DFT results

Crystal  Symmetry  Case  Functional  Remark  Result  experiment
CsK3H4  I4/mmm  at 1.5 GPa  DD-r2SCANH  -  theoretical direct gap E_g,dir 5.120 eV  -
2H-aluminum phosphide  -  +1% biaxial strain in the (0001) plane  DSH  -  theoretical direct gap E_g,dir 3.155 eV  unstrained AlP (F-43m): smallest direct gap 3.6 eV (298 K, at zone centre)
Fr2AsCl5  I4mm  -0.75% biaxial strain in the (001) plane  HSE  -  theoretical direct gap E_g,dir 4.342 eV  -
PbF4 (lead tetrafluoride)  No. 141  -  r2SCAN0  -  theoretical direct gap E_g,dir 4.655 eV  -
AsFeTe  No. 14  -3% uniaxial strain along [010]  HSE  -  theoretical direct gap E_g,dir 1.667 eV; elastic strain energy 14.21 meV atom⁻¹; tension-positive uniaxial stress -8.884 GPa  -
CdIn2SiO6  R3  +1.5% biaxial strain in the (0001) plane  r²SCAN  -  theoretical direct gap E_g,dir 2.111 eV  -
CsNaSe  P-6m2  -  SCAN  -  theoretical direct gap E_g,dir 2.120 eV  -
β-Al2TiO5  Cmcm  -  HSE  -  theoretical direct gap E_g,dir 5.012 eV  -
Cd4S2SnTe3  No. 160  -  HSE  -  theoretical direct gap E_g,dir 1.038 eV  -
Mg2ZnO3  P-6m2  +2% biaxial strain in the (0001) plane  GW (G0W0@r2SCAN)  -  theoretical direct gap E_g,dir 4.568 eV  -
CaCd2Cs2S4  No. 12  on the lattice of Cs2CaCd2Se4  GW (G0W0@r2SCAN)  -  theoretical direct gap E_g,dir 3.351 eV  -
CdMg2O3  No. 164  -  LDA  -  theoretical direct gap E_g,dir 2.312 eV  -
monteponite (cadmium oxide)  -  +0.8% biaxial strain in the (001) plane  HISS  -  theoretical direct gap E_g,dir 3.330 eV; elastic strain energy 1.061 meV atom⁻¹; mean biaxial stress (tension positive) 1.621 GPa  unstrained CdO (Fm-3m): smallest direct gap 2.2 eV
Cl6PdSr  No. 166  -  SOGGA11-X  -  theoretical direct gap E_g,dir 3.853 eV  -
BiBrCaMg  No. 166  on the lattice of CaMgBiI  HSE06+D3  -  theoretical direct gap E_g,dir 1.975 eV  -
Cd6Se7Zn  No. 160  -  GGA-PBEsol  -  theoretical direct gap E_g,dir 0.494 eV  -
ordered W0.25Mo0.75SeTe  No. 156  +3.38% shear strain between [1-100] and [11-20]  HSE06+D3(BJ)  -  theoretical direct gap E_g,dir 0.784 eV  -
ordered Cs0.25Rb0.25K0.5CdAs  No. 12  +1.2% uniaxial strain along [001]  LC-ωPBE  -  theoretical direct gap E_g,dir 5.305 eV  -
Au3NbTe4  No. 215  -3% biaxial strain in the (110) plane  HSE  -  theoretical direct gap E_g,dir 1.682 eV  -
As2AuK5  No. 166  on the lattice of K5AuP2  LDA  -  theoretical direct gap E_g,dir 0.997 eV  -
As2LuNaO7  No. 5  -  r²SCAN  -  theoretical direct gap E_g,dir 4.413 eV  -
Ga2MgN4Si  No. 121  -1.5% biaxial strain in the (001) plane  r²SCAN  -  theoretical direct gap E_g,dir 3.627 eV  -
Cd4Mg2S3Se3  No. 156  +2% biaxial strain in the (0001) plane, other dimensions held  LDA  doubtful: the cell may not be fully relaxed  theoretical direct gap E_g,dir 0.881 eV  -
BiCuO2  No. 194  on the lattice of YCuO2  DD-RSH-CAM  -  theoretical direct gap E_g,dir 3.410 eV  -